compound	symmetry	case	functional	calculated energy gap between occupied and unoccupied states [eV]	net μ_spin per cell [μB]	maximum spin magnetic moment on a single atom [μB]
alpha-PbO2-type GeO2	Pbcn	boron at the germanium position (BGe), 1 of 8 replaced	HISS	2.905	1	0.722